First-principles data

formula, space group, functional, total spin moment (SOC included) [μB per formula unit]
SbSc5, #65, DFT-r2SCAN, 3.43
BaIrSr6, #15, DFT-r2SCAN, 0.63
AlB2Co5Ta2, #127, DFT-r2SCAN, 3.98
SbSe5Y7, #63, r2SCAN+rVV10, 0.88
Co13La6Sn, #140, DFT-r2SCAN, 20.81
Rh3Pt12Zn, P4/mmm, DFT-r2SCAN, 2.94
La10In3Sn3, P-62m, DFT-r2SCAN, 4.68
Co2O4Pa, #74, r2SCAN+U, 5.00
AuGeLa4, #62, DFT-r2SCAN, 1.15
Ni8SnY3, #160, DFT-r2SCAN, 0.22
N9Sr3U4, #146, DFT-r2SCAN, 0.88
CoO12Pu3Rb2, #166, DFT-r2SCAN, 2.84
ClPa2Se4, #46, r2SCAN+rVV10, 0.86
Ir6La4O19, #197, DFT-r2SCAN, 1.74
Cs3ThU2O9, P3m1, r2SCAN+U, 0.94
Li4Mn3O16Sn2Ti3, #8, r2SCAN+U, 5.00